DFT results

aqueous cleavage of the Si-O bond in SiF3-OH by H2O with help from H3PO4, microsolvated by 3 extra waters, 1 mol/L etchant, associative route, not the most favorable path found by r2SCAN-D4/SMD//B3LYP-D4 (remark: this method missed its lab check; a structure keeps a stray imaginary mode) -> Gibbs free energy of activation ΔG‡ at 25 °C for the greatest climb from the reactants or any previously reached minimum 36.9 kJ/mol
the aqueous cleavage of the B-O bond of B(OH)2-OSi(OH)3 (a cluster model of borosilicate glass) by H3PO4, 1 further explicit water, etchant at 1 mol/L, associative path by ωB97M-V/SMD//B3LYP-D4 (remark: this method missed its lab check) -> Gibbs free energy of activation ΔG‡ at 25 °C for the greatest climb from the reactants or any previously reached minimum 49.8 kJ/mol, log10 k (Eyring, per bond, k in s⁻¹, 25 °C, 1 M etchant) 4.1, log10 of the bimolecular Eyring rate constant per bond (L mol⁻¹ s⁻¹, 25 °C, dilute limit) 4.1
aqueous cleavage of the Si-O bond of Si(OH)3-OAs(OH)2 (a cluster model of arsenic-doped oxide) by HF with HCl, with 3 extra water molecules treated explicitly, 1 mol L⁻¹ preassembled etchant, via an associative pathway by r2SCAN-D4/SMD//B3LYP-D4 (remark: this method missed its lab check) -> Gibbs free energy of activation ΔG‡ at 25 °C for the greatest climb from the reactants or any previously reached minimum 41.0 kJ/mol, log10 k (Eyring, per bond, k in s⁻¹, 25 °C, 1 M preassociated etchant) 5.6
aqueous oxidation of the Si-Sb bond of Si(OH)3-SbH2 (a cluster model of antimony-doped silicon) by peracetic acid, 3 further explicit waters, etchant at 1 mol/L, a second alternative to the lowest path found, multistep oxidation by LC-ωPBE-D3(BJ)/SMD//B3LYP-D4 (remark: this method missed its lab check; rough, as a constrained structure stands in for a saddle) -> Gibbs free energy of activation ΔG‡ at 25 °C for the greatest climb from the reactants or any previously reached minimum 99.3 kJ/mol